Simulation summary

1. ScBrCl [P63mc]: r2SCAN+rVV10 (remark: the magnetic order is undecided) largest atomic moment 0.51 μB, magnetisation 0.00 T, lead of parallel spins over the best other order -1 meV per magnetic atom